Q: What does r2SCAN+rVV10 give for a substrate-free SnO2 film (tetragonal rutile, P42/mnm) with (100) orientation and 6 layers of cations (biaxial strain ε = -2%, bare surfaces) (remark: not checked against measurements; the k-mesh can miss a band edge)?
A: The ionisation energy I (mean of top and bottom faces) is 8.53 eV, the electron affinity referenced to the mean vacuum level of the two surfaces is 6.23 eV and the computed VBM–CBM gap (counting any surface states) is 2.30 eV.